PET-OMat-S (machine-learned potential) run on NiAs-type manganese monoselenide (space group P6₃/mmc), -0.5% uniaxial strain along [1-100] finished: wavenumber of the lowest-lying optical phonon at the Brillouin zone centre (negative if imaginary) = 127.1 cm^-1
rev-vdW-DF2 run on tetragonal YSc₂N₃ (space group I4/mmm), +0.8% biaxial strain in the (001) plane finished: wavenumber of the lowest-lying optical phonon at the Brillouin zone centre (negative if imaginary) = 157.2 cm^-1
MACE-MPA-0 (machine-learned potential) run on tetragonal Li₂PbSn (space group P4/mmm), +1.5% uniaxial strain along [110] finished: wavenumber of the lowest-lying optical phonon at the Brillouin zone centre (negative if imaginary) = -27.36 cm^-1
SevenNet-l3i5+D3(BJ) (machine-learned potential) run on tetragonal NaBa₂Ta₃O₁₀ (space group P4/mmm) finished: wavenumber of the lowest-lying optical phonon at the Brillouin zone centre (negative if imaginary) = -95.45 cm^-1
PBEsol run on Ni3SO6 (space group R3), on the lattice of Ni3SeO6 finished: wavenumber of the lowest-lying optical phonon at the Brillouin zone centre (negative if imaginary) = 112.6 cm^-1
PBEsol run on trigonal GaAl₂ (space group P3̄m1) finished: wavenumber of the lowest-lying optical phonon at the Brillouin zone centre (negative if imaginary) = 70.21 cm^-1
PBEsol run on rhombohedral ZnGeN₂ (zinc germanium dinitride) (space group R3̄m) finished: wavenumber of the lowest-lying optical phonon at the Brillouin zone centre (negative if imaginary) = 93.25 cm^-1
r2SCAN run on rhombohedral CdZnS₂ (space group R3m) finished: wavenumber of the lowest-lying optical phonon at the Brillouin zone centre (negative if imaginary) = 34.15 cm^-1
MACE-MPA-0 (machine-learned potential) run on cubic Pb₃NSb (space group Pm3̄m) finished: wavenumber of the lowest-lying optical phonon at the Brillouin zone centre (negative if imaginary) = -206.6 cm^-1
SevenNet-0 (machine-learned potential) run on rhombohedral ScInGa₂O₆ (space group R3) finished: wavenumber of the lowest-lying optical phonon at the Brillouin zone centre (negative if imaginary) = 140.5 cm^-1
PET-OMat-S (machine-learned potential) run on AuCuV2Te4 (space group P-6m2) finished: wavenumber of the lowest-lying optical phonon at the Brillouin zone centre (negative if imaginary) = 17.29 cm^-1
Stillinger-Weber (force field) run on trigonal HgZnSTe (space group P3m1) finished: wavenumber of the lowest-lying optical phonon at the Brillouin zone centre (negative if imaginary) = 66.01 cm^-1
PBEsol run on trigonal ScGaN₂ (space group P3m1) finished: wavenumber of the lowest-lying optical phonon at the Brillouin zone centre (negative if imaginary) = 146.0 cm^-1, average ε∞ = 6.605, static refractive index n(0) averaged over directions = 2.570, linear birefringence (e-ray index minus o-ray index) = -0.039
GFN1-xTB (tight binding) run on 3C-carborundum (space group F4̄3m), +1% biaxial strain in the (001) plane finished: wavenumber of the lowest-lying optical phonon at the Brillouin zone centre (negative if imaginary) = 673.2 cm^-1
rigid-ion Morse (force field) run on monoclinic SnSi₂O₆ (space group C2), -1.5% uniaxial strain along [100] finished: wavenumber of the lowest-lying optical phonon at the Brillouin zone centre (negative if imaginary) = 112.8 cm^-1
PET-OMat-S (machine-learned potential) run on trigonal MnNiSeTe (space group P3m1) finished: wavenumber of the lowest-lying optical phonon at the Brillouin zone centre (negative if imaginary) = 96.02 cm^-1
PBE run on 4H-elemental silicon (space group P6₃/mmc) finished: wavenumber of the lowest-lying optical phonon at the Brillouin zone centre (negative if imaginary) = 88.06 cm^-1
PBE run on Li2GaAlGe2 (space group R3m) finished: wavenumber of the lowest-lying optical phonon at the Brillouin zone centre (negative if imaginary) = 67.81 cm^-1
PET-OMAD-S (machine-learned potential) run on orthorhombic FeSbAs (space group Pmn2₁), +1% biaxial strain in the (001) plane finished: wavenumber of the lowest-lying optical phonon at the Brillouin zone centre (negative if imaginary) = 91.58 cm^-1
PBEsol run on orthorhombic AuNiIn₈ (space group C222) finished: wavenumber of the lowest-lying optical phonon at the Brillouin zone centre (negative if imaginary) = 37.34 cm^-1
PW91 run on B2 TiRu (space group Pm3̄m), -2.4% uniaxial strain along [110] finished: wavenumber of the lowest-lying optical phonon at the Brillouin zone centre (negative if imaginary) = 208.0 cm^-1
LDA run on trigonal Li₂BiGaO₄ (space group P3̄m1) finished: wavenumber of the lowest-lying optical phonon at the Brillouin zone centre (negative if imaginary) = -140.9 cm^-1
r2SCAN run on orthorhombic CaI₂ (calcium diiodide) (space group Pnnm), +0.8% uniaxial strain along [010] finished: wavenumber of the lowest-lying optical phonon at the Brillouin zone centre (negative if imaginary) = 31.54 cm^-1, average ε∞ = 3.550, static refractive index n(0) averaged over directions = 1.884; vs observed: unstrained CaI2 (P-3m1): refractive index = 1.8 (at 410 nm)
PBEsol run on LiMgN (space group Pnma) finished: wavenumber of the lowest-lying optical phonon at the Brillouin zone centre (negative if imaginary) = 164.1 cm^-1, average ε∞ = 5.072